[transition-state theory on rev-vdW-DF2//r2SCAN+rVV10] otherwise H-covered Si(001)-2×1, reaction SiH3CH3(g) → SiH2CH3* + H* (dissociative adsorption; SiH2CH3 goes to the Ge atom and H to the Si atom) at the two atoms of one dimer (bare Si and bare Ge), 2.36 nm² cell (remark: r2SCAN+rVV10 missed its lab check on barriers): log10 r (r in s⁻¹ per free site), from the gas phase at 1 Torr and 400 °C = 1.7, log10 r (r in s⁻¹ per free site), from the gas phase at 1 Torr and 600 °C = 1.8, log10 r (r in s⁻¹ per free site), from the gas phase at 1 Torr and 800 °C = 1.8, log10 r (r in s⁻¹ per free site), from the gas phase at 1 Torr and 1000 °C = 1.9, base-10 logarithm of the rate constant (s⁻¹) at 400 °C, with the adsorbed state as the initial state = 8.9, base-10 logarithm of the rate constant (s⁻¹) at 600 °C, with the adsorbed state as the initial state = 9.6
[r2SCAN-D4//PBE0-D3(BJ)] gas-phase reaction Mn(Me-amd)2 → Mn(Me-amd) + Me-amd, Me-amd: N,N'-dimethylacetamidinato (remark: not checked against measurements): BDE at 298 K = 355.5 kJ mol⁻¹
[r2SCAN-D4//PBE0-D3(BJ)] gas-phase reaction [Sr(OMe)2]2 → 2 Sr(OMe)2 (remark: not checked against measurements): 298 K dissociation enthalpy = 226.9 kJ mol⁻¹
[r2SCAN] amorphous In-Ga oxide (In:Ga = 1:1), O atom (bonded to 1 In and 2 Ga; to 2 In and 1 Ga without the defect; 2.98 Å from the defect) at an O vacancy holding one H (charge +1; as H on metal; the missing O was bonded to 1 In and 2 Ga; nearest metals Ga at 1.8 Å, Ga at 2.2 Å, In at 2.5 Å, Ga at 2.8 Å and In at 3.6 Å) (remark: not checked against measurements; a learned potential made the glass; without the cell's charged background, about 0.2 eV higher per unit of positive charge; with the core hole its sign may differ): initial-state chemical shift of the O 1s binding energy from its mean in the defect-free film = -0.47 eV, O 1s BE shift (initial state only, same atom, defective minus pristine) = 0.09 eV
[HISS] N on O's site in amorphous In-Ga oxide (In:Ga = 1:5), at an O site originally bonded to Ga at 1.87 Å, Ga at 1.91 Å, Ga at 1.92 Å (remark: a learned potential made the glass; not checked against measurements, and a related check on crystals missed; a single hole may be bound too weakly; one site in one model): (+/0) thermodynamic transition level below the conduction band edge = 1.46 eV, (0/−) thermodynamic transition level below the conduction band edge = 0.88 eV, (+/0) thermodynamic transition level above the valence band edge = 2.76 eV, (0/−) thermodynamic transition level above the valence band edge = 3.34 eV
[HSE06] ordered Hf₀.₅Zr₀.₅O₂ (Pc), Taᵢ center, ordered alloy, lowest-energy configuration along the migration path (remark: a rival form or path lies close; the supercell may bias an open shell's anisotropy; not checked against measurements): min eig(Pij), elastic dipole tensor, q = +2, EF − E_VBM = 0 (positive for expansion) = 18.9 eV, intermediate principal double-force moment of the defect (elastic dipole, positive = expansive), charge +2, Fermi level at the top of the valence band = 25.1 eV, largest elastic dipole eigenvalue at charge +2, Fermi energy at the valence-band maximum (positive if the lattice expands) = 29.2 eV
[detailed balance with unit sticking on r2SCAN+rVV10//rev-vdW-DF2] N2 adsorbed on Al/Ni-terminated NiAl(110) (remark: the same calculation in rev-vdW-DF2 missed its lab check on binding energies): log10 of the rate constant for desorption in s⁻¹ at 200 °C = 13.2, log10 of the rate constant for desorption in s⁻¹ at 300 °C = 13.5, log10 of the rate constant for desorption in s⁻¹ at 400 °C = 13.7
[DD-RSH-CAM] polar orthorhombic zirconium(IV) oxide, Pd_Zr center (remark: less sure for a partly filled d or f shell; the carriers may be the host's own; a charge may not be stable): (2+/+) thermodynamic transition level above the valence band edge = 1.33 eV, (2+/+) thermodynamic transition level below the conduction band edge = 5.14 eV